Y$_2$ScGaO in P4/mmm, tetragonal by r2SCAN meta-GGA => ⟨V$_{Bader}$⟩(Y) 17.2 Å^3, ⟨V$_{Bader}$⟩(Sc) 14.0 Å^3, ⟨V$_{Bader}$⟩(Ga) 35.8 Å^3, ⟨V$_{Bader}$⟩(O) 12.2 Å^3
Na$_3$Y$_2$MnSe$_6$ in C2/m, monoclinic by r2SCAN meta-GGA => ⟨V$_{Bader}$⟩(Na) 9.6 Å^3, ⟨V$_{Bader}$⟩(Y) 15.0 Å^3, ⟨V$_{Bader}$⟩(Mn) 12.0 Å^3, ⟨V$_{Bader}$⟩(Se) 36.8 Å^3
EuBe13 in Fm-3c by r2SCAN meta-GGA => ⟨V$_{Bader}$⟩(Eu) 17.3 Å^3, ⟨V$_{Bader}$⟩(Be) 9.1 Å^3
LiMo2O5(AsO4) in Pmmn by r2SCAN meta-GGA => ⟨V$_{Bader}$⟩(Li) 3.1 Å^3, ⟨V$_{Bader}$⟩(Mo) 9.4 Å^3, ⟨V$_{Bader}$⟩(As) 7.9 Å^3, ⟨V$_{Bader}$⟩(O) 16.1 Å^3
Na$_4$Pa$_3$NbN$_8$ in R$\bar{3}$m, rhombohedral by r2SCAN meta-GGA => ⟨V$_{Bader}$⟩(Na) 8.9 Å^3, ⟨V$_{Bader}$⟩(Pa) 16.9 Å^3, ⟨V$_{Bader}$⟩(Nb) 11.1 Å^3, ⟨V$_{Bader}$⟩(N) 17.0 Å^3
Pr$_2$Cu$_2$O$_5$ in Pbam, orthorhombic by r²SCAN+U => ⟨V$_{Bader}$⟩(Pr) 16.2 Å^3, ⟨V$_{Bader}$⟩(Cu) 9.5 Å^3, ⟨V$_{Bader}$⟩(O) 11.8 Å^3
(N$_2$H$_5$)$_2$(C$_6$O$_4$Cl$_2$) in P2$_1$/c, monoclinic by r²SCAN+rVV10 => ⟨V$_{Bader}$⟩(C) 7.7 Å^3, ⟨V$_{Bader}$⟩(H) 2.5 Å^3, ⟨V$_{Bader}$⟩(O) 15.5 Å^3, ⟨V$_{Bader}$⟩(N) 13.2 Å^3, ⟨V$_{Bader}$⟩(Cl) 25.6 Å^3
CaAgRhF$_6$ in P4$_2$nm, tetragonal by r2SCAN meta-GGA => ⟨V$_{Bader}$⟩(Ag) 19.4 Å^3, ⟨V$_{Bader}$⟩(Ca) 12.3 Å^3, ⟨V$_{Bader}$⟩(Rh) 12.2 Å^3, ⟨V$_{Bader}$⟩(F) 15.0 Å^3
C$_{12}$H$_{26}$N$_2$O$_{10}$ in P$\bar{1}$, triclinic by r²SCAN+rVV10 => ⟨V$_{Bader}$⟩(C) 6.8 Å^3, ⟨V$_{Bader}$⟩(H) 4.6 Å^3, ⟨V$_{Bader}$⟩(O) 16.4 Å^3, ⟨V$_{Bader}$⟩(N) 12.3 Å^3
CaY$_3$As$_4$ in P2/c, monoclinic by r²SCAN+rVV10 => ⟨V$_{Bader}$⟩(Ca) 13.7 Å^3, ⟨V$_{Bader}$⟩(Y) 15.6 Å^3, ⟨V$_{Bader}$⟩(As) 34.6 Å^3
C$_{12}$H$_{24}$B$_2$F$_8$GdNa$_5$O$_{21}$ in R32, rhombohedral by r²SCAN+rVV10 => ⟨V$_{Bader}$⟩(Na) 8.1 Å^3, ⟨V$_{Bader}$⟩(Gd) 13.3 Å^3, ⟨V$_{Bader}$⟩(H) 4.1 Å^3, ⟨V$_{Bader}$⟩(B) 1.0 Å^3, ⟨V$_{Bader}$⟩(C) 6.3 Å^3, ⟨V$_{Bader}$⟩(O) 16.0 Å^3
Sc$_2$CuGa$_9$ in P4/mmm, tetragonal by r2SCAN meta-GGA => ⟨V$_{Bader}$⟩(Sc) 11.4 Å^3, ⟨V$_{Bader}$⟩(Cu) 13.6 Å^3, ⟨V$_{Bader}$⟩(Ga) 17.9 Å^3
CuNi$_2$Se$_3$ in P2$_1$/m, monoclinic by r²SCAN+rVV10 => ⟨V$_{Bader}$⟩(Cu) 11.9 Å^3, ⟨V$_{Bader}$⟩(Ni) 11.0 Å^3, ⟨V$_{Bader}$⟩(Se) 24.2 Å^3
Ta$_2$Pd$_6$Pt in C2/m, monoclinic by r2SCAN meta-GGA => ⟨V$_{Bader}$⟩(Ta) 12.9 Å^3, ⟨V$_{Bader}$⟩(Pd) 15.8 Å^3, ⟨V$_{Bader}$⟩(Pt) 17.6 Å^3
HgCdNiF6 in P-31c by r²SCAN+U => ⟨V$_{Bader}$⟩(Hg) 18.4 Å^3, ⟨V$_{Bader}$⟩(Cd) 14.7 Å^3, ⟨V$_{Bader}$⟩(Ni) 8.7 Å^3, ⟨V$_{Bader}$⟩(F) 13.7 Å^3
NaInPu2Cl8 in P2/m by r²SCAN+U => ⟨V$_{Bader}$⟩(Na) 10.0 Å^3, ⟨V$_{Bader}$⟩(In) 30.6 Å^3, ⟨V$_{Bader}$⟩(Pu) 21.1 Å^3, ⟨V$_{Bader}$⟩(Cl) 35.8 Å^3
CrRuIr$_6$ in P4/mmm, tetragonal by r2SCAN meta-GGA => ⟨V$_{Bader}$⟩(Cr) 8.8 Å^3, ⟨V$_{Bader}$⟩(Ru) 12.4 Å^3, ⟨V$_{Bader}$⟩(Ir) 15.0 Å^3
SrCo$_2$Sn$_8$ in Cccm, orthorhombic by r2SCAN meta-GGA => ⟨V$_{Bader}$⟩(Sr) 21.7 Å^3, ⟨V$_{Bader}$⟩(Co) 14.4 Å^3, ⟨V$_{Bader}$⟩(Sn) 27.0 Å^3
monobasic potassium phosphate in Cc, monoclinic by r2SCAN meta-GGA => ⟨V$_{Bader}$⟩(K) 20.3 Å^3, ⟨V$_{Bader}$⟩(H) 1.2 Å^3, ⟨V$_{Bader}$⟩(P) 2.9 Å^3, ⟨V$_{Bader}$⟩(O) 17.7 Å^3
K4AuBr3 in Cmmm by r²SCAN+rVV10 => ⟨V$_{Bader}$⟩(K) 21.9 Å^3, ⟨V$_{Bader}$⟩(Au) 50.9 Å^3, ⟨V$_{Bader}$⟩(Br) 47.7 Å^3
BaPt2Bi2 in P21/m by r²SCAN+rVV10 => ⟨V$_{Bader}$⟩(Ba) 26.3 Å^3, ⟨V$_{Bader}$⟩(Pt) 26.3 Å^3, ⟨V$_{Bader}$⟩(Bi) 25.5 Å^3
CuCo$_4$AlSe$_8$ in F$\bar{4}$3m, cubic by r2SCAN meta-GGA => ⟨V$_{Bader}$⟩(Cu) 15.5 Å^3, ⟨V$_{Bader}$⟩(Co) 10.3 Å^3, ⟨V$_{Bader}$⟩(Al) 6.6 Å^3, ⟨V$_{Bader}$⟩(Se) 24.0 Å^3
C7H3Cl2N in C2/m by r²SCAN+rVV10 => ⟨V$_{Bader}$⟩(C) 9.9 Å^3, ⟨V$_{Bader}$⟩(H) 6.1 Å^3, ⟨V$_{Bader}$⟩(N) 22.7 Å^3, ⟨V$_{Bader}$⟩(Cl) 28.3 Å^3
V$_3$S$_2$ in I4/mmm, tetragonal by r²SCAN+rVV10 => ⟨V$_{Bader}$⟩(V) 11.5 Å^3, ⟨V$_{Bader}$⟩(S) 20.1 Å^3